Simulation summary

At the r²SCAN + T-matrix and Boltzmann transport level, Sn on the C site (SnC) in zincblende silicon carbide (defect charge +3, spin moment 3 μ_B, concentration 1·10²⁰ cm⁻³, neglecting scattering by free electrons and holes) (remark: this method missed its lab check on dopants that give free carriers; the defect's scattering is probably a little low; leaves out scattering by the defect's spin or reorientation; may not be converged in the phonon mesh) shows a LTC at 300 K with the defect modelled solely by changes in interatomic force constants of 254 W m⁻¹ K⁻¹.